Simulation summary

a-InGaZnO4, O atom (bonded to 1 In and 2 Ga; to 1 In and 3 Ga without the defect; 2.06 Å from the defect) at an O vacancy holding two H (charge 0; as two H on metals; the missing O was bonded to 2 Ga and 1 Zn; nearest metals Ga at 1.9 Å, Zn at 2.1 Å, Ga at 2.5 Å, Ga at 3.1 Å and Zn at 3.4 Å)
functional: HSE06 on r2SCAN geometries
remark: such values missed their lab check; a learned potential made the glass; the sign means little, as η is near 1
¹⁷O QCC (C_Q): 3.86 MHz